Calculated properties

We ran HSE12s on Ag$_{Cd}$ in CdGeN$_2$ (I$\bar{4}$2d) (10% Ag) and found that its theoretical energy gap between occupied and unoccupied states is 1.191 eV, its net spin magnetisation per cell is 1 μB and its max. atomic spin moment m$_s$ is 0.336 μB. When Si$_{i}$ (q = 0) in Ge$_5$Si (R32) (48-atom cell) is calculated with DFT-LDA, the theoretical energy gap between occupied and unoccupied states is 0.000 eV. We ran r2SCAN meta-GGA on Se substituting for Sb (site 1 of 5) in InGa5AsSb5 (P3m1) (1 in 20) and found that its theoretical energy gap between occupied and unoccupied states is 0.000 eV. When Pd$_{Ge}$ in As$_2$Ge$_2$Te$_5$ (P$\bar{3}$m1) (25% Pd) is calculated with HSE06 hybrid DFT, the theoretical energy gap between occupied and unoccupied states is 0.000 eV. We ran r2SCAN meta-GGA on Bi$_{Mn}$ in Cl$_6$CsLaMn (P312) (1 in 6) (remark: doubtful: the run may have ended in a false, metastable or unconverged electronic or spin state) and found that its theoretical energy gap between occupied and unoccupied states is 0.000 eV. We ran PBEsol+D3(BJ) on Br$_2$Ga$_{21}$In$_3$S$_{12}$Te$_{10}$ (P3) (far pair) and found that its theoretical energy gap between occupied and unoccupied states is 0.000 eV. We ran DFT (PBEsol) on Ru$_{Ge}$ in Bi$_2$Ge$_3$O$_9$ (P6$_3$/m) (1 in 6) and found that its theoretical energy gap between occupied and unoccupied states is 0.857 eV. When As$_3$In$_8$P$_2$Sb$_3$ (Cm) is calculated with r2SCANh, the theoretical energy gap between occupied and unoccupied states is 0.163 eV. When HgO$_3$Zn$_2$ (Fdd2) is calculated with PBEsol0, the theoretical energy gap between occupied and unoccupied states is 1.440 eV. We ran HSE06 hybrid DFT on In$_{As}$ (q = 0) (site 3 of 3) in As$_3$Ga$_2$In$_4$Sb$_3$ (P1) (36-atom cell) and found that its theoretical energy gap between occupied and unoccupied states is 0.000 eV. We ran HSE06 hybrid DFT on V$_{Sn}$ (q = 0) (site 1 of 2) in ordered Sn$_{0.2}$Ge$_{0.4}$Si$_{0.4}$ (Imm2) (30-atom cell) and found that its theoretical energy gap between occupied and unoccupied states is 0.000 eV. We ran r2SCAN0 on Bi$_{Te}$ (next to 4 Hg) in Hg$_4$Se$_3$Te$_3$Zn$_2$ (Pm) (1 in 6) and found that its theoretical energy gap between occupied and unoccupied states is 0.000 eV. When Te$_{Sn}$ (q = 0) (site 3 of 3) in CdPb$_3$Sn$_3$Te$_7$ (P1) (28-atom cell) is calculated with DFT (PBEsol), the theoretical energy gap between occupied and unoccupied states is 0.123 eV. When Li$_{i}$ (q = 0) in CsF$_6$RbTe (P3) (27-atom cell) is calculated with DD-RSH-CAM, the theoretical energy gap between occupied and unoccupied states is 4.716 eV, the net spin magnetisation per cell is 1 μB and the max. atomic spin moment m$_s$ is 0.635 μB. We ran vdW-DF2 on Cd$_{Zn}$ (q = 0) in Cd$_3$STe$_3$Zn (R3m) (32-atom cell) and found that its theoretical energy gap between occupied and unoccupied states is 0.091 eV. When Nb$_5$P$_6$Ta (C2) is calculated with r2SCAN+rVV10, the theoretical energy gap between occupied and unoccupied states is 0.000 eV.